First-principles data

Compound	Case	Method	Equilibrium length of the newly formed O-Y bond in the optimized product structure [Å]
(010) YF3	ligand transfer F* + Hacac → acac* + HF, which hands acac to a top Y atom (originally bonded to 8 F), surface area of 1.66 nm² per cell	r2SCAN+rVV10	2.24